DFT results

- ZrSiSe [P4/nmm]: DFT-r2SCAN heat of formation -1.20 eV/atom
- Ta₂Ni₃Si Laves phase: DFT-r2SCAN volume per atom 12.8 Å3/atom
- CsK₂P [Fm-3m], (100) surface, another termination: r²SCAN+rVV10 (remark: may be polar) surface energy σ 0.57 J m⁻²
- CsYZnSe₃ [Cmcm]: r²SCAN+rVV10 highest zone-centre vibrational wavenumber excluding the longitudinal-optical (LO) shift 239 cm-1, position of the strongest IR band 147 cm-1, IR intensity ratio I_max/ΣI 39 %, I_IR of the most intense line 456 km/mol per formula unit, volume-normalized sum of all IR mode intensities 6.53 km/mol per Å³